Calculations on the S<sub>N</sub>–V<sub>N</sub> center in wurtzite AlN (charge -1, spin 1/2, about C1 symmetry, nucleus: Al with 4 N at 1.86 to 1.90 Å, 6.07 Å from the atom with the most spin) with DD-PBE0 on HSE06 geometries (remark: the isotropic part lacks core polarization) yield an isotropic hyperfine parameter a for ²⁷Al of 24.0 MHz and a ²⁷Al anisotropic hyperfine constant b (A∥ = a + 2b) of 1.59 MHz.

With PBEsol ΔSCF on r2SCAN+rVV10 geometries, we obtain for a C atom (in C5HF6O2; bonded to 3 F and C; C-F 1.33 to 1.35 Å, C-C 1.54 Å) of reacted hexafluoroacetylacetone (enol) (split into C5HF6O2 (on Y) and H (on O)) on fluorinated bixbyite Y2O3(111), with 3.1 bridging F per nm² (coverage 0.52 per nm²) (remark: not checked against measurements; other products may be lower; less sure, as electrons probably drifted into a level that the hole pulls down) a ΔBE(C 1s) vs. Hhfac(g) (C bonded to 3 F and C, heavy neighbors at 1.34, 1.34, 1.34, 1.52 Å) of -1.67 eV.

With r2SCAN molecular dynamics, we obtain for the recoil ejection of Al from the surface of initially bare Al(111), then modified (added H: 29.0 per nm²) (kick along the outward normal to the Al atom, which has 6 Al-H and 1 Al-Al bonds to the surface and lies 1.93 Å below the highest atom, 0.83 nm² cell at 0 K, one trajectory after a recoil of 6.317 eV) a potential energy change at 87.12 fs of 3.95 eV, a potential energy change at 118.08 fs of 4.50 eV and a potential energy change at 161.26 fs of 4.60 eV.

Calculations on the C<sub>Al</sub> defect in ordered Ga<sub>0.25</sub>Al<sub>0.75</sub>P (P-43m, cubic) (an ordered alloy) with HSE yield a shortest C–P bond length, q = +1 of 1.98 Å, a distance of the C atom from the lattice site, charge +1 of 0.02 Å, a shortest C–P bond length, q = 0 of 1.88 Å, a distance of the C atom from the lattice site, charge 0 of 0.48 Å, a shortest C–P bond length, q = -1 of 1.83 Å and a distance of the C atom from the lattice site, charge -1 of 0.82 Å.

With r²SCAN, we obtain for ZrN (Fm-3m) (under a constant hydrostatic pressure of 4 GPa, in shear on (110) along [1-10], other stresses relaxed, stress and strain counted from the hydrostatic state) (remark: past the first instability in r2SCAN) a minimum phonon frequency over q-points commensurate with a small supercell at a shear strain of 14% (excluding acoustic modes at Γ, imaginary given as negative) of -4.07 THz and a minimum phonon frequency over q-points commensurate with a small supercell at a shear strain of 17.5% (excluding acoustic modes at Γ, imaginary given as negative) of -7.30 THz.

Calculations on a 4-atom Rh cluster on bare monoclinic ZrO2(-111) (unreacted with the surface) with GGA-PBEsol (remark: the same calculation in r2SCAN+rVV10 missed its lab check) yield an E<sub>upright</sub>/heaped − E<sub>flat</sub> of -0.85 eV.

With r2SCAN+rVV10, we obtain for monoclinic P21/c Hf<sub>0.75</sub>Zr<sub>0.25</sub>O<sub>2</sub> with 12.5% cation-site Sc doping and 3.12% of O sites vacant for charge compensation (stress-free, one quasi-random Hf21Zr7Sc4O62 cell) a ρ of 8.372 g/cm³ and an effective polar optical phonon frequency of 349 cm^-1.

With PBEsol ΔSCF on r2SCAN+rVV10 geometries, we obtain for a surface Hf atom (bonded to 5 O, and to Cl of the adsorbate; 0.9 Å below the adsorbate-free surface's top heavy atom) beside intact adsorbed Si2Cl6 on clean monoclinic HfO<sub>2</sub>(001) surface (coverage 0.95 per nm²) (remark: its lab check passed, but had no case like this; the surface is metastable, as it has a lower form; at best metastable, as a reacted form is lower; less sure for a transition metal in a compound) a ΔBE(Hf 4f7/2) vs. the substrate peak of 0.14 eV.

Calculations on CH<sub>3</sub>CH(CH<sub>3</sub>)OH* → CH<sub>3</sub>CH(CH<sub>3</sub>)O* + H* on Ru(0001) precovered with 2.0 CH<sub>2</sub>CHCHCH<sub>2</sub>/nm² (1.02 nm² cell) with harmonic transition-state theory on optB88-vdW//rev-vdW-DF2 (remark: the same calculation in rev-vdW-DF2 missed its lab check on clean surfaces' barriers; any barrier to entering the layer is left out; may be too fast, as any rise to the separated fragments isn't counted) yield a base-10 logarithm of the reaction probability per incident gas molecule at 300 °C, if not blocked by the layer of -0.4.

Calculations on the reaction of OH⁻ with the SiGe oxide model cluster Ge(OH)<sub>3</sub>-OSiH<sub>3</sub> in water that breaks the Ge–O bond (1 further explicit water, etchant at 1 mol/L, associative path) with r2SCAN-D4/SMD//B3LYP-D4 (remark: this method missed its lab check; with so few waters the separated reactants lie too high, so the etchant seems too reactive) yield a relative Gibbs energy of the pre-reactive complex (25 °C, separated reactants as zero) of -34.8 kJ mol⁻¹, a Gibbs energy change at 25 °C on going from the separated reactants to transition state 1 (Ge-O formation accompanied by 2 H transfers) of -8.9 kJ mol⁻¹, a G<sub>rel</sub> of the intermediate (adduct, 25 °C, separated reactants as reference) of -57.6 kJ mol⁻¹, a Gibbs free energy of TS2 (Ge–O bond cleavage) relative to the separated reactants at 25 °C of -29.9 kJ mol⁻¹ and a Gibbs energy ΔG of the post-reactive complex relative to the reactants at infinite separation (25 °C) of -44.9 kJ mol⁻¹.

With harmonic transition-state theory on r2SCAN+rVV10//rev-vdW-DF2, we obtain for C<sub>2</sub>H<sub>2</sub>* → 2 CH* on Al-terminated Ni<sub>2</sub>Al<sub>3</sub>(10-11) (remark: the same calculation in rev-vdW-DF2 missed its lab check on barriers) a base-10 logarithm of the forward reaction rate constant in s⁻¹ at 200 °C of -6.3, a base-10 logarithm of the forward reaction rate constant in s⁻¹ at 300 °C of -2.9, a base-10 logarithm of the forward reaction rate constant in s⁻¹ at 400 °C of -0.4, a 300 °C reverse rate constant per site at unit coverages, log10(k/s⁻¹) of -19.2 and a log10 of the reactive uptake coefficient per gas-surface collision at T = 300 °C of 0.0.

Calculations on a Ga atom (bonded to 4 O; to 6 O without the defect; 2.55 Å from the defect) at an O vacancy (charge 0; the missing O was bonded to 1 In, 2 Ga and 1 Zn; nearest metals Ga at 1.8 Å, In at 1.8 Å, Zn at 2.5 Å, Ga at 2.5 Å and Ga at 3.5 Å) in amorphous InGaZnO_x (In/Ga/Zn molar ratio 3/2/1) with r²SCAN (remark: not checked against measurements; a learned potential made the glass; with the core hole its sign may differ) yield an initial-state ΔBE(Ga 1s) vs. the Ga mean in the defect-free film of 0.53 eV and an initial-state gallium 1s core-electron binding energy minus that of the same atom without the defect of 0.31 eV.

Calculations on the first transition state in the aqueous cleavage of the Si-O bond of Si(OSiH3)(OH)F-OSiH3 (a cluster model of SiO2) by HO2⁻ (keeping its O-O bond) (3 further explicit waters, etchant at 1 mol/L, associative path; at this point: Si-O forms) with ωB97M-V/SMD//B3LYP-D4 yield a WBI(Si–O_leaving) of 0.71, a central Si atomic charge (IAO) of 1.96 e, an IAO-derived partial atomic charge on the O being displaced of -1.02 e and a WBI of the forming Si–O bond of 0.17.

With HSE06 on r2SCAN geometries, we obtain for an O vacancy holding one H (charge 0; as H on metal; the missing O was bonded to 1 In and 2 Zn; nearest metals Zn at 1.7 Å, Zn at 2.0 Å, In at 2.3 Å, Zn at 3.0 Å and Zn at 3.1 Å) in amorphous InGaZnO_x (In/Ga/Zn molar ratio 1/1/2) (remark: not checked against measurements; a learned potential made the glass; this form is never the stable one in HSE06) an RMS field spread σ<sub>B</sub> of the whole In, Ga and H EPR hyperfine pattern about its center of gravity of 178.6 mT, an rms width of the whole ESR spectrum from In, Ga and H hyperfine coupling with the dominant nucleus omitted of 49.7 mT and a participation ratio P of the spin distribution (~160-atom cell, whole cell = 1) of 0.045.

With HSE, we obtain for the Li<sub>Mg</sub>–N<sub>O</sub> center in magnesium oxide (MgO) (Fm-3m, cubic) (in its lowest form at each charge) (remark: not checked against measurements) a charge-state -1 relaxation volume, Fermi level pinned to the valence band edge of 3.4 Å3 and a relaxation volume in charge state -1 with the Fermi level at the conduction band minimum of -7.0 Å3.

Calculations on the reaction HfH(NH2)F* → HfH(NH2)* + F* on Hf/N-terminated HfN(100) with rev-vdW-DF2 (remark: this method puts whole depositions too far uphill) yield an energy of reaction with all species adsorbed separately of 0.34 eV.

With RPBE, we obtain for molybdenum substituted for silicon at the (101) twin boundary in MnP-structured NiSi (one solute atom per 1.01 nm²) (remark: not checked against measurements) a min E<sub>seg</sub> vs. substitutional solute in bulk NiSi (E<sub>seg</sub> < 0: segregation favored) of -1.10 eV.

With r²SCAN, we obtain for B on Ga's site next to interstitial N in wurtzite GaN (P63mc) (charge +2, Cs symmetry, local vibrational mode: the 7th highest of 11, mostly of atoms other than the defect's N and B, in a phonon gap) (remark: its lab check passed, but had no case like this) a harmonic wavenumber of 519 cm^-1, a harmonic vibrational frequency with the defect's ¹¹B replaced by ¹⁰B of 520 cm^-1 and a mode wavenumber in the harmonic approximation (one N 1.47 Å from the defect's B labelled as ¹⁵N rather than ¹⁴N) of 510 cm^-1.

Calculations on the reactant-side complex (gas-phase protolysis, Nb(CH<sub>3</sub>O)F<sub>4</sub> + CH<sub>3</sub>OH → Nb(CH<sub>3</sub>O)<sub>2</sub>F<sub>3</sub> + HF) (singlet) with ωB97X-D3(BJ) yield a H–F separation for the bond created by the reaction of 2.30 Å and a hydrogen-fluorine bond order from Mayer analysis for the bond that the reaction forms of 0.00.

Calculations on B diffusion along the Σ19 (116)[1-10] symmetric tilt grain boundary in bcc W with r²SCAN (remark: this method missed its lab check) yield a diffusion activation energy along [1-10], including any defect formation of 1.52 eV.

Calculations on an O atom (bonded to 2 Ga and 1 Zn; 3.42 Å from the defect) at interstitial H (charge +1; as a hydroxyl; nearest metals Ga at 2.4 Å, Zn at 2.5 Å, Zn at 2.6 Å, Ga at 2.7 Å and Ga at 3.0 Å) in amorphous gallium-zinc oxide (2:1 Ga:Zn) with HSE06 on r2SCAN geometries (remark: such values missed their lab check; a learned potential made the glass; includes a lasting rearrangement of the glass) yield an oxygen-17 quadrupolar coupling C_Q of 6.22 MHz.

Calculations on an O atom (bonded to 1 Ga and 2 Zn; 3.66 Å from the defect) at an O vacancy (charge +2; the missing O was bonded to 2 Ga and 1 Zn; nearest metals Ga at 1.8 Å, Zn at 2.5 Å, Ga at 2.6 Å, Ga at 2.7 Å and Ga at 3.4 Å) in amorphous Ga-Zn oxide (Ga:Zn = 1:1) with HSE06 on r2SCAN geometries (remark: such values missed their lab check; a learned potential made the glass; includes a lasting rearrangement of the glass) yield an oxygen-17 quadrupolar coupling C_Q of 5.20 MHz.

With ωB97X-D3(BJ), we obtain for the transition state of the gas-phase protolysis Ru(CH2CHCH2)2(cod) + HCl → Ru(CH2CHCH2)(cod)Cl + CH3CHCH2 (singlet path, step 1 of 2; cod: 1,5-cyclooctadiene) an imag. freq. (abs. value) of 976 cm^-1, a bond length d_Ru–H of the additional bond between the two reacting species of 2.13 Å, a MBO(Ru–H) for the additional bond between reactants 1 and 2 of 0.14 and a q<sub>Hirshfeld</sub> (first reactant fragment) of 0.39 e.

With optB86b-vdW, we obtain for a parallel bilayer of H-WTe2 on ZrS2 sliding from AbC AbA to AbC BcB stacking (sites lettered from the bottom, anions in capitals, strained to a common lattice) (remark: not checked against measurements) a lattice constant of 3.585 Å.

Calculations on the reaction AlI3* → AlI2* + I* on Al-terminated γ-TiAl(110) precovered with 17.5 Al per nm² (1.37 nm² cell) with r2SCAN+rVV10//rev-vdW-DF2 (remark: the same calculation in rev-vdW-DF2 missed its lab check on clean surfaces' barriers; the slab's lower magnetic state isn't used; the clean surface's value is doubtful) yield a transition-state destabilization relative to the clean surface, both energies referenced to the gas (positive = less stable) of 0.81 eV.

With HSE, we obtain for V_Si near the SiO<sub>2</sub>/4H-SiC(11-20) interface (2.3 Å into the 4H-SiC from interface 1, at a site bonded to 4 C, Fermi level at the VBM of 4H-SiC, against Si) (remark: one site in one model; not checked against measurements) a formation energy (q = -2) of 12.05 eV and a formation energy (q = -3) of 15.15 eV.

Calculations on the recoil ejection of Cl from the surface of initially bare amorphous InGaZnO4, then modified (added HCl: 0.9 per nm²) (kick along the outward normal to the Cl atom, which has 2 Cl-Zn bonds to the surface and is outermost, 1.16 nm² cell at 0 K) with r2SCAN molecular dynamics (remark: not checked against measurements; the fragment may still share charge with the slab where its flight was stopped; not converged with the k-mesh; a learned potential made the glass; from the kinematics of one elastic head-on hit from behind, so not a sputtering threshold) yield an incident He ion energy E<sub>i</sub> at which T<sub>max</sub> reaches the recoil threshold of 13.0 eV, an incident Ne ion energy E<sub>i</sub> at which T<sub>max</sub> reaches the recoil threshold of 5.13 eV, an incident Ar ion energy E<sub>i</sub> at which T<sub>max</sub> reaches the recoil threshold of 4.76 eV, an incident Kr ion energy E<sub>i</sub> at which T<sub>max</sub> reaches the recoil threshold of 5.67 eV, an incident Xe ion energy E<sub>i</sub> at which T<sub>max</sub> reaches the recoil threshold of 7.08 eV and a minimum incident electron energy to transfer the threshold recoil energy of 71.6 keV.

Calculations on the gas-phase protolysis Nb(CH3)3Cl2 + N2H4 → Nb(NH2NH)(CH3)2Cl2 + CH4 with ωB97X-D3(BJ) yield a d(Nb-C) for the reacting bond of reactant 1 of 2.13 Å, a Nb–C Mayer bond order in the first reactant (reacting bond) of 1.13, a Hirshfeld partial charge on the Nb atom of the first reactant of 0.79 e, an internuclear distance of the reacting H–N bond in the second reactant of 1.02 Å and a second-reactant Mayer bond order for the H–N bond that undergoes reaction of 0.99.

With optB88-vdW//rev-vdW-DF2, we obtain for the reaction Mo(PhEt)2* → Mo(PhEt)* + PhEt* on Mo(321) precovered with 7.8 H per nm² (1.67 nm² cell, PhEt: ethylbenzene) (remark: the same calculation in rev-vdW-DF2 missed its lab check on clean surfaces' barriers; an adsorbate's ring lies on the surface, and has nearly left its metal; DFT didn't follow the whole path) a transition-state energy relative to the adsorbed reactant of 0.38 eV.

Calculations on the aqueous cleavage of the Ga-O bond of Ga(OH)2(H2O)-OZn(OH)(H2O)2 (a cluster model of an oxide of In, Ga, Zn or Sn, such as IGZO or ITO) by H2O2 (keeping its O-O bond) (3 further explicit waters, etchant at 1 mol/L, a path on which the metal first binds the new group) with B3LYP-D4/C-PCM (remark: this method missed its lab check; the metal has fewer neighbors than in many solids, so may react far more easily than its film; the metal may hold too few waters; ωB97M-V's barriers on metals are below measured ones; forms with a further bridge, which can be much lower, were left out) yield a Gibbs energy change at 25 °C on going from the structure at the foot of the ωB97M-V barrier to the one at its top of 51.3 kJ mol⁻¹.

Calculations on the band of the bend of OH bonded to Hf and Si (mixed with the Si-O stretch of O bonded to Hf and Si; the higher in wavenumber of 2 such; one mode per cell) at the reacting site after the step O-H* + HfCl4 → O-HfCl3* + HCl on hydroxylated α-quartz SiO<sub>2</sub>(10-10) with 7.6 vicinal Si–OH per nm² (1.3 nm² cell) with rev-vdW-DF2 (remark: such values missed their lab check in r2SCAN+rVV10; the product may have lower forms) yield a harmonic wavenumber of 1077 cm^-1.

With r2SCAN+rVV10 on r2SCAN geometries, we obtain for cleavage fracture on a (100) plane decorated with In_Cu substitutional defects in Cu (Fm-3m, cubic) (3.92 In per nm² or 1 per 4 primitive cells of the plane, neutral cell, cut between atomic planes 1.79 Å apart) (remark: not checked against measurements) a Griffith work of fracture after relaxation (both fracture surfaces together) of 3.26 J/m2.